Computed values

Crystal  Symmetry  Case  Functional  Result  experiment
TiCu5  #216  -  DFT-LDA  average volume per atom 11.9 A^3/atom  -
silver aluminium oxide (AgAlO2)  #122  -  DFT (PBEsol)  ΔE_f -1.88 eV per atom  -
V3Mo3Ni2  R32  -  DFT (PBEsol)  magnetic moment per atom 0.04 μ_B/atom  -
aluminum monophosphide (AlP)  #136  with the lattice vectors of AlAs  HSE06 hybrid DFT  theoretical lowest direct bandgap 2.635 eV  unstrained AlP (zincblende, F-43m): smallest direct gap 3.62 eV (298 K)
MgHgSn2P4  #82  -  HSE06 hybrid DFT  theoretical energy gap 1.33 eV  -
SrCaO2  #166  -  r2SCAN meta-GGA  cell parameter a 3.517 Å; unit-cell edge length c 17.29 Å; calculated density 4.295 g/cm^3; mean NN distance 2.466 Å  -
Zn3Ge3P3Sb2As  #8  -  SG4  ΔE_f -0.05 eV per atom  -
YScTa  #107  -  SevenNet-l3i5 (machine-learned potential)  bulk elastic modulus 92 GPa  -